First-principles data

When Co on La's site in hexagonal La2O3 (space group P-3m1) (net spin 3 μB at charge -1 and 2 μB at charge -2, in a metastable form at charge -2) is calculated with HISS (remark: it has rearranged away from the named sites; the carrier changes its orbital on the way; a real capture probably passes through an excited state; one vibration describes it poorly; the host also self-traps holes; from an extrapolated curve; such barriers missed their lab check, and real ones can be far lower), the ΔEb for h⁺ capture (Marcus), initial charge state -2 is 1.58 eV. We ran DD-r²SCAN on arsenic on a lattice site neighboring nitrogen in an interstitial position in diamond cubic Si (space group Fd-3m, cubic) (net spin 0 μB at charge +2 and 1 μB at charge +1) (remark: one charge is never the lowest (negative U); the pair isn't bound at some charges; other motions may carry the capture; such barriers missed their lab check, and real ones can be far lower) and found that its Marcus electron-capture barrier, q = +2 is 1.58 eV. When an arsenic dopant on an oxygen site in monoclinic ZrO2 (on the O site with 4 Zr neighbours at a mean 2.21 Å, net spin 0 μB at charge +5 and 1 μB at charge +4, in a metastable form at charge +5) is calculated with HSE06 (remark: it has rearranged away from the named sites; one charge is never the lowest (negative U); an unsure charge correction; the carrier changes its orbital on the way; one vibration describes it poorly; such barriers missed their lab check, and real ones can be far lower), the Marcus electron-capture barrier, q = +5 is 0.21 eV. When a calcium dopant on a hafnium site neighboring a missing oxygen atom in m-HfO2 (on the O site with 3 Hf neighbours at a mean 2.08 Å, net spin 0 μB at charge +2 and 1 μB at charge +1, in a metastable form at charge +1) is calculated with DD-r²SCAN (remark: one charge is never the lowest (negative U); such barriers missed their lab check, and real ones can be far lower), the Marcus electron-capture barrier, q = +2 is 0.24 eV. When a scandium dopant on a titanium site in anatase (TiO2) (net spin 0 μB at charge +1 and 1 μB at charge 0) is calculated with HISS (remark: the same atoms are lower as another defect; the spin is unsure; may be a broken-symmetry spin state; the carrier changes its orbital on the way; the host also self-traps holes; such barriers missed their lab check, and real ones can be far lower), the ΔEb for h⁺ capture (Marcus), initial charge state 0 is 0.02 eV. We ran HISS on Ga on Al's site next to interstitial H in alpha-Al2O3 (space group R-3c) (net spin 0 μB at charge +1 and 1 μB at charge 0, in a metastable form at charge +1) (remark: one charge is never the lowest (negative U); other motions may carry the capture; one vibration describes it poorly; from an extrapolated curve; such barriers missed their lab check, and real ones can be far lower) and found that its ΔEb for h⁺ capture (Marcus), initial charge state 0 is 0.26 eV. We ran HISS on Ge on Si's site next to a vacancy of C in 4H-SiC (space group P63mc) (on the hexagonal site of Si and the quasi-cubic site of C, net spin 0 μB at charge 0 and 1 μB at charge -1, in a metastable form at charge -1) (remark: such barriers missed their lab check, and real ones can be far lower) and found that its Marcus electron-capture barrier, q = 0 is 0.00 eV. We ran HISS on a zinc dopant on a hafnium site in HfZrO4 (space group Pc, monoclinic) (net spin 0 μB at charge 0 and 1 μB at charge -1) (remark: a lower electronic state was found; one charge is never the lowest (negative U); one vibration describes it poorly; the host also self-traps holes; from an extrapolated curve; such barriers missed their lab check, and real ones can be far lower) and found that its ΔEb for h⁺ capture (Marcus), initial charge state -1 is 0.23 eV.